DFT results

| compound | symmetry | case | method | substitution energy E$_{sub}$ [eV] |
|---|---|---|---|---|
| Mg$_{2}$Ga | P31c, trigonal | Cd dopant on a Ga site (site 1 of 2), on 1 of 18 sublattice sites | hybrid DFT (HSE06) | 0.45 |